Calculated properties

We ran M06-SX on CdPbSTe [No. 160] and found that its theoretical VBM–CBM gap is 1.3 eV.
When BiLu2O2 [No. 139] is calculated with r2SCAN meta-GGA, the average volume per atom is 19 Å^3/atom.